PBEsol ΔSCF on r2SCAN+rVV10 geometries predicts that a C atom (in C12H30N4W; bonded to 3 H and C; 4.7 Å above the adsorbate-free surface's top heavy atom; one of 3 alike) of reacted W(NtBu)2(NMe2)2 (turned into C12H31N4OW (with OH from the slab, on Hf and O)) on hydroxyl-covered monoclinic HfO2(-111) with OH densities of 2.3 nm⁻² (terminal) and 2.3 nm⁻² (bridging) (adsorbed at an areal density of 0.57/nm²) (remark: its lab check passed, but had no case like this; other products may be lower) has a core-level C 1s binding energy (from the vacuum level of the adsorbate-free surface, calibrated to one measured line) of 290.06 eV.